Formula & Case & Functional & Remark & ΔE relative to on-surface O [eV] \\
\hline
O in a subsurface interstitial site below the Al-terminated (110) face of TiAl in the γ phase & indices of the four-atom cell, the most weakly bound atom of an adsorbed layer of 10.2 O atoms/nm² (7 per cell), with the others left on the surface, most stable site up to 2.15 Å deep & rev-vdW-DF2 & this method missed its lab check on pure metals; metastable, as a structure with another adatom moved lies lower & 0.30 \\
oxygen interstitial in the subsurface region of RuAl(100) (Al-terminated) & the most weakly bound atom of an adsorbed layer of 9.8 O atoms/nm² (7 per cell), with the others left on the surface, most stable site 2.15 to 4.3 Å deep & RPBE on rescaled rev-vdW-DF2 geometries & the same calculation in rev-vdW-DF2 missed its lab check on pure metals; the layer reconstructs the surface, and other reconstructions may be lower & 2.67 \\
interstitially dissolved O in the subsurface region of CoAl(110) terminated by Al and Co & the most weakly bound atom of an adsorbed layer of 4.4 O atoms/nm² (3 per cell), with the others left on the surface, most stable site 2.15 to 4.3 Å deep & rev-vdW-DF2 & this method missed its lab check on pure metals; magnetic, but relaxed without spin & 2.97 \\